compound, space group, case, functional, remark, result
α-cristobalite SiO2(101) with 4.9 single silanols per nm², -, "reaction O-Hf(OiPr)3* → O-Hf(OH)(OiPr)2* + MeCH=CH2 (alkene elimination; following O-H* + Hf(OiPr)4 → O-Hf(OiPr)3* + iPrOH; the grafted Hf is bonded to one O and one OH of the surface), 1.63 nm² cell", RPBE//r2SCAN+rVV10, not checked against measurements, activation energy Ea 1.61 eV; E(TS) − E(adsorbed products) 1.23 eV
the reaction Al(CH3)2Cl* → Al(CH3)Cl* + CH3* on Al/Ni-terminated NiAl(110) precovered with 3.0 Me-amd per nm², -, "1.64 nm² cell, Me-amd: N,N'-dimethylacetamidinate", RPBE//rev-vdW-DF2, "the reactant is unbound in this method, so this means little", activation barrier relative to the adsorbed reactant 2.83 eV
β-silicon nitride, P6_3/m, "interstitial carbon, charge -2, no free-carrier scattering, 1e20 defects/cm³", PBEsol (partly with r2SCAN force constants) + T-matrix and Boltzmann transport, the same calculation in r2SCAN missed its lab check on dopants that give free carriers; the defect's scattering is probably a little low; this method makes the pure crystal's conductivity far too high, mode-averaged phonon-defect scattering rate at ν = 2 THz 2.3 ns⁻¹; mode-averaged phonon-defect scattering rate at ν = 3 THz 22 ns⁻¹; mode-averaged phonon-defect scattering rate at ν = 4 THz 42 ns⁻¹; mode-averaged phonon-defect scattering rate at ν = 6 THz 120 ns⁻¹; mode-averaged phonon-defect scattering rate at ν = 8 THz 140 ns⁻¹; mode-averaged phonon-defect scattering rate at ν = 12 THz 140 ns⁻¹
a-InGaZnO (In:Ga:Zn = 10:1:1), -, "O atom (neighbours Zn at 1.96 Å (which has 4 O), In at 2.15 Å (5 O), In at 2.27 Å (6 O), In at 2.33 Å (6 O); 2.14 Å from the defect) at an O vacancy (charge +2; the missing O was bonded to 2 In and 2 Zn; nearest metals Zn at 2.2 Å, In at 2.3 Å, In at 2.5 Å, Zn at 2.5 Å and In at 3.4 Å), 1 eV broadening, energy scale calibrated to ZnO's measured peak", r2SCAN with half a core hole, such values missed their lab check; a learned potential made the glass, O K-edge XAS peak position (5th of 5 peaks) 544.4 eV
amorphous Ga2O3, -, "O atom (bonded to 3 Ga; 2.77 Å from the defect) at interstitial H (charge -1; as H on metal; nearest metals Ga at 1.6 Å, Ga at 2.0 Å, Ga at 3.1 Å, Ga at 3.6 Å and Ga at 3.6 Å)", LAK on r2SCAN geometries, such values missed their lab check; a learned potential made the glass; usually not the lowest form at this charge, nuclear quadrupole coupling constant C_Q of ¹⁷O 5.97 MHz
"SiH2Cl2* ⟶ SiH2Cl* + Cl* on a 7.6 nm⁻² Si-precovered, Si-terminated IrSi(011) surface (b < a < c)", -, 1.57 nm² cell, harmonic transition-state theory on r2SCAN+rVV10//rev-vdW-DF2, the same calculation in rev-vdW-DF2 missed its lab check on clean surfaces' barriers; the surface itself rearranges, "log10 of the site-normalized backward rate constant in s⁻¹ at unit coverages, 300 °C -2.0"
reaction of SiCl(CH3)3 with PH3 to form CH3Si(CH3)2PH2 and HCl in the gas phase, -, -, ωB97M-V//ωB97X-D3(BJ), this method missed its lab check on activation energies, 298 K enthalpy of the transition structure for elementary step 1 of 2 on the singlet PES relative to infinitely separated reactants 135.3 kJ mol⁻¹
gaseous Zr(SiMe3)(OMe)3, -, name: trimethoxo(trimethylsilyl)zirconium, r2SCAN-D4//ωB97X-D3(BJ), not checked against measurements, ionisation energy (vertical) 7.14 eV; AIE 6.54 eV
"single Si adatom on 4H-SiC(0001), with one H on each top Si atom", -, -, rev-vdW-DF2, "not checked against measurements; the adatom is metastable, as it's lower once it enters or rearranges the surface; it has partly or wholly broken a bond of the surface", adsorption energy referenced to the isolated gas-phase atom (negative if bound) -1.959 eV
reaction of NbCl4I with HI to form NbCl3I2 and HCl in the gas phase, -, -, ωB97M-V//ωB97X-D3(BJ), this method missed its lab check on transition metals' reaction enthalpies, ΔH of reaction at 298 K 10.0 kJ mol⁻¹; Gibbs free energy of reaction at 100 °C and 1 bar 11.2 kJ mol⁻¹; Gibbs free energy of reaction at 200 °C and 1 bar 11.7 kJ mol⁻¹; Gibbs free energy of reaction at 300 °C and 1 bar 12.2 kJ mol⁻¹; Gibbs free energy of reaction at 400 °C and 1 bar 12.7 kJ mol⁻¹
Be-substituted polar orthorhombic Hf0.5Zr0.5O2 with Be on 3.12% of cation sites and 1.56% of the O sites vacant to compensate it, -, "(001) film at +2% biaxial strain, one quasi-random Zr16Hf15BeO63 cell, uniform polarization reversal with the polar and spacer layers swapping roles", r2SCAN+rVV10, -, V‡ per cation site 34.63 Å3; calculated Eg (at the transition state) 4.2 eV
Rh(Me-amd)(CO)2 adsorbed on Rh(111) precovered with 10.2 O per nm², -, "1.57 nm² cell, Me-amd: N,N'-dimethylacetamidinate", RPBE//rev-vdW-DF2, the same calculation in rev-vdW-DF2 missed its lab check on clean surfaces; a ligand is bound by another atom than usual, ΔE_ads relative to the clean surface (positive = weaker adsorption) 2.11 eV
gaseous SiHBrI2, -, -, ωB97X-D3(BJ), -, magnitude of the dipole moment 0.58 D
reaction 7 Al(CH3CH(CH2)CH3)3(g) + ZrBr4(g) → ZrAl3(s) + 4 Al(CH3CH(CH2)CH3)2Br(g) + 13 CH3C(CH2)CH3(g) + 13/2 H2(g), -, -, r2SCAN+rVV10//rev-vdW-DF2, "this method missed its lab check, putting depositions too far uphill", reaction energy (electronic) 8.95 eV; Gibbs free energy of reaction at 200 °C and 1 bar partial pressure of each gas -3.90 eV; Gibbs free energy of reaction at 300 °C and 1 bar partial pressure of each gas -6.19 eV; Gibbs free energy of reaction at 400 °C and 1 bar partial pressure of each gas -8.48 eV
monoclinic zirconia, -, "chlorine dopant on an oxygen site next to a nitrogen dopant on an oxygen site, charge +3, spin 1/2, on the O site with 3 Zr at a mean 2.09 Å and the O site with 3 Zr at a mean 2.09 Å, about C1 symmetry, nucleus: Zr with 6 O at 2.07 to 2.34 Å and 1 N at 2.26 Å, 2.26 Å from the atom with the most spin", PBEsol on HSE06 geometries, the isotropic part lacks core polarization, ⁹¹Zr dipolar hyperfine term T (A∥ = a_iso + 2T) -0.86 MHz
F adatom on freestanding monolayer 2H-WSe2 under 4% biaxial tensile strain, -, -, r2SCAN+rVV10, not checked against measurements, binding energy of the free neutral atom to the sheet (positive if bound) 1.58 eV
CH2C(CH)CH2* → CH2C(C)CH2* + H* on Al/Cu-terminated η2-CuAl(001) (axes b < c < a), -, -, optB88-vdW//rev-vdW-DF2, not checked against measurements, reaction energy at infinite separation of the adsorbed species 0.58 eV
zircon-type hafnium silicate, -, "manganese dopant on a hafnium site, charge +2, spin 5/2, about Cs symmetry, nucleus: O with 1 Si at 1.72 Å and 1 Mn at 2.07 Å, 2.07 Å from the atom with the most spin", PBEsol on HSE06 geometries, -, ¹⁷O hyperfine coupling (Axx + Ayy + Azz)/3 -21.1 MHz; electron–nuclear dipolar coupling constant T for ¹⁷O (A∥ = A_iso + 2T) 9.75 MHz; net spin within the atom's Voronoi cell 0.637 electrons
polar orthorhombic (Pca21) ZrO2 with Ge on 6.25% of the cation sites and Ce on 6.25% of the cation sites, -, "stress-free, one quasi-random Zr28Ge2Ce2O64 cell", DFT (PBEsol), not checked against measurements, one third of the trace of the optical dielectric tensor 5.62
polar orthorhombic (Pca21) ZrO2 with Ca on 6.25% of the cation sites and compensating vacancies on 3.12% of the O sites, -, "(001) film at +2% biaxial strain, one quasi-random Zr30Ca2O62 cell, single domain, axis 1 the long one and 3 along the polarization as counted from fluorite", r2SCAN+rVV10, not checked against measurements; the polar phase is strongly distorted, elastic stiffness coefficient c44 (Voigt notation) 52 GPa; elastic stiffness coefficient c55 (Voigt notation) 49 GPa; elastic stiffness coefficient c66 (Voigt notation) 68 GPa
the aqueous cleavage of the Si-N bond of Si(NH2)2F-NHSiH3 (a cluster model of silicon nitride) by H3PO4, -, "6 further explicit waters, etchant at 1 mol/L, associative path", r2SCAN-D4/SMD//B3LYP-D4, this method missed its lab check, "reactant-complex free energy at 25 °C, referenced to the free reactants 7.3 kJ mol⁻¹; ΔG_TS1 relative to the sum of the isolated reactants (Si–O bond making, T = 25 °C) 14.2 kJ mol⁻¹; ΔG of the first intermediate (adduct) vs. separated reactants at 25 °C -38.9 kJ mol⁻¹; ΔG‡(TS2, H transfer) measured from the separated reactants at 25 °C -37.6 kJ mol⁻¹; ΔG of the second intermediate vs. separated reactants (adduct, 25 °C) -60.6 kJ mol⁻¹; G_rel of the 3rd TS (Si-O bond-forming step, T = 25 °C, zero at separated reactants) -27.1 kJ mol⁻¹"
Ta2N, P-31m, "Zr migration by the vacancy mechanism, on Ta's site, paired with a vacancy of Ta", optB86b-vdW on r2SCAN geometries, the same calculation in r2SCAN missed its lab check, diffusion activation energy at constant vacancy concentration 3.51 eV
Ru, P63/mmc, "randomly placed Zn atoms on Ru sites, 12.0 per 100 lattice sites", r2SCAN on PBEsol geometries, -, "electronic density of states at the Fermi energy, N(EF) 0.81 states/(eV atom)"
GaSb, F-43m, "coherent twin boundary on (111), a rotation twin", PBEsol on r2SCAN geometries, not checked against measurements, planar fault energy 21.0 mJ/m²
diamond-cubic germanium, Fd-3m, "substitutional sulfur impurity, in its lowest form at each charge", r2SCAN meta-GGA, -, "diagonal component of the isotropic elastic dipole tensor, P11 = P22 = P33 (charge state +2, EF at VBM, positive for lattice expansion) 2.2 eV"
zinc blende Zn0.67Mg0.33O with Ce on 4.17% of the cation sites and compensating vacancies on 4.17% of the cation sites, -, "stress-free, one quasi-random Zn28Mg16Ce2O48 cell", r2SCAN+rVV10, not checked against measurements, total energy difference with respect to the wurtzite phase 26.4 meV per formula unit
tetragonal (P4mm) BaTiO3(001) sandwiched between short-circuited Pt(001) electrodes, -, "17 cation planes thick, ending in BaO, fcc Pt strained to fit the film, abrupt single-domain model, with Sr in place of all the outermost cations at its top interface, polarized away from the top interface", LDA on r2SCAN+rVV10 geometries, the same calculation in HSE06 missed its lab check, Schottky barrier for electrons ΦBn (P away from the contact) 0.69 eV; φBn at the interface where P points from the film into the electrode 0.87 eV; Schottky barrier for holes ΦBp (P away from the contact) 1.09 eV; hole barrier Φh at the interface with positive bound polarization charge 0.91 eV
Pca2_1 HfO2 (001) slab in vacuum (6 cation layers), -, "polar axis c, with 4 H2O taken up on each face per 26 Å² cell, faces named by its polarization as cut", one-shot HSE06 on r2SCAN+rVV10 orbitals and geometries, "not checked against measurements; the film left that phase as it relaxed, and what it became depends on the search; some molecules are loosely bound and turn easily; sensitive to the arrangement of H; the k-mesh can miss a band edge", ionization potential (IP) of the negative polar face 7.39 eV; E_vac − E_CBM at the negative polar face 2.54 eV
"V_O defect in amorphous In-Zn oxide, In/Zn = 1/3", -, "153-atom sample no. 1, Fermi level at the conduction band minimum, against ½O2", r2SCAN meta-GGA, a learned potential made the glass; not checked against measurements, formation energy at the most stable site in charge state +2 1.35 eV
reaction MoO2(acac)2* → MoO2(CH3C(O)CHC(CH2)O)(acac)* + H* on Mo(321) precovered with 7.8 O per nm², -, "1.67 nm² cell, acac: acetylacetonate", RPBE//rev-vdW-DF2, the clean surface was searched harder than the layer; it binds differently on the clean surface, "ΔEa,app (covered − clean), with gas-phase reference states 3.80 eV"
a-InGaZnO (In:Ga:Zn = 3:2:1), -, "O atom (bonded to 3 In; 2.94 Å from the defect) at an O vacancy holding two H (charge +2; as one H on metal and a hydroxyl; the missing O was bonded to 2 In and 2 Ga; nearest metals Ga at 1.7 Å, In at 2.3 Å, In at 2.4 Å, Ga at 2.6 Å and In at 3.5 Å)", HSE06 on r2SCAN geometries, such values missed their lab check; a learned potential made the glass, nuclear quadrupole coupling constant C_Q of ¹⁷O 6.05 MHz
interstitial O in the SiO2/Si(110) interface region, -, "5.7 Å into the amorphous SiO2 from interface 2, bonded to 1 H + 1 O at charge 0, bonded to 1 H + 1 Si at charge -2", HSE06 hybrid DFT, one site in one model; the defect moves or rebonds away from this site; not converged with the cell's size; this method missed its lab check, effective U for charge state -1 -0.92 eV